Task: estimate the DFT (LDA) result for neutral V_Ta in NaBi2TaO6 [R3] (40-atom cell, from the pure elements) (remark: doubtful: it includes the strain energy of another functional's geometry).
Answer: formation energy 13.62 eV

Q: What does hybrid DFT (HSE06) give for La6NiSn2 [Fm-3m]?
A: The density of states within about 0.2 eV of the Fermi level is 0.761 states/eV per atom.

Q: What does DFT (r2SCAN) give for a (001) film of TaV5W6 (about 13 Å thick ({110} on the underlying cubic axes), with Ti for the outermost V)?
A: The density of states within about 0.2 eV of the Fermi level is 0.900 states/eV per atom.

Q: What does DFT (r2SCAN) give for MoMnFeGa [F-43m]?
A: The density of states within about 0.4 eV of the Fermi level is 0.370 states/eV per atom.

Task: estimate the rMS-RPBEl result for CoPdNi2(100) surface [I-4m2] (7.1 Å film) (remark: doubtful: it includes the strain energy of another functional's geometry).
Answer: surface energy 2.05 J/m2

Q: What does r²SCAN+SOC give for As_P in Y2PTe [R-3m] (7.69% As)?
A: The density of states within about 0.4 eV of the Fermi level is 0.347 states/eV per atom.

Task: estimate the HISS result for Ti4Ir2Co(0001) surface [R-3m] (13.8 Å film).
Answer: theoretical band gap 0.00 eV

Task: estimate the hybrid DFT (HSE06) result for CaCu2O3 [Pmmn] (remark: doubtful: it includes the strain energy of another functional's geometry).
Answer: formation energy -1.30 eV/atom

Q: What does hybrid DFT (HSE06) give for the (001) surface of Ca2MnN3 [P-1] (11.5 Å film)?
A: The net magnetic moment is 0.17 μB/atom.

Q: What does DFT (r2SCAN) give for Co3NiCu3 [I4mm]?
A: The formation energy is 0.07 eV/atom.

Task: estimate the HSE12 result for Nb2Au [Fmmm].
Answer: density of states within about 0.4 eV of the Fermi level 0.446 states/eV per atom, shear modulus (Hill average) 35.01 GPa, Young's modulus (Hill average) 98.88 GPa, Poisson's ratio (Hill average) 0.412, longitudinal speed of sound in a polycrystal 4.387 km/s and transverse speed of sound in a polycrystal 1.696 km/s

Q: What does r²SCAN+D3(BJ) give for Bi substituting for S in V2CS2 [R-3m] (1 in 14)?
A: The substitution energy is 1.12 eV.

Q: What does HSEsol give for the (100) surface of Hf6MoAl [I4/mmm] (4.5 Å film) (remark: doubtful: it includes the strain energy of another functional's geometry)?
A: The surface energy is 1.87 J/m2.

Q: What does DFT (r2SCAN) give for ordered Ba0.5Sr0.5TaIr [P4mm]?
A: The volume is 27.1 Å³/atom.

Q: What does MACE-MPA-0+D3(BJ) (machine-learned potential) give for neutral V_Mn in Nb2Mn3Ir [P63/mmc] (36-atom cell, from the pure elements)?
A: The formation energy is 2.38 eV.

Task: estimate the HISS result for ordered PbSnSe0.5Te1.5(010) surface [C2/m] (4.4 Å film).
Answer: ionization energy 5.04 eV

Task: estimate the DFT (r2SCAN) result for KCrO2(11-20) surface [P63/mmc] (7.6 Å film) (remark: not the ground state).
Answer: largest spin moment on one atom 2.622 μB

Task: estimate the TM result for neutral V_Y in Y2Sc2GaN5 [R-3m] (30-atom cell, from the pure elements) (remark: doubtful: it includes the strain energy of another functional's geometry).
Answer: formation energy 8.72 eV

Q: What does DFT-PBEsol give for a neutral N interstitial in Ni2AgAl3 [P4/mmm] (24-atom cell, from the pure elements) (remark: doubtful)?
A: The formation energy is 1.09 eV.

Task: estimate the hybrid DFT (HSE06) result for Ni_Al (site 2 of 2) in grossite (CaAl4O7) (1 in 16).
Answer: lattice constant a 12.89 Å, lattice constant b 8.893 Å, lattice constant c 5.457 Å, mean distance from the doped site to its 4 nearest neighbours 1.835 Å and change in volume per atom 0.464 %

Task: estimate the DFT (r2SCAN) result for Co_Pt in PtAl5 [I4/mcm] (1 in 4) (remark: doubtful).
Answer: density of states within about 0.4 eV of the Fermi level 0.260 states/eV per atom

Q: What does DFT (LDA) give for neutral V_Sn (site 1 of 2) in PbSnO3 [C2/c] (40-atom cell, from the pure elements) (remark: doubtful: it includes the strain energy of another functional's geometry)?
A: The formation energy is 6.72 eV.

Task: estimate the hybrid DFT (HSE06) result for SrPd2Si2(100) surface [I4/mmm] (10.7 Å film) (remark: doubtful: it includes the strain energy of another functional's geometry).
Answer: surface energy 1.03 J/m2

Task: estimate the r²SCAN+SOC result for La2SbO2(101) surface [I4/mmm] (3.8 Å film) (remark: doubtful: the cells may differ in a second way, such as a distortion that only some of them made, so their differences needn't come from the stated change).
Answer: work function 3.30 eV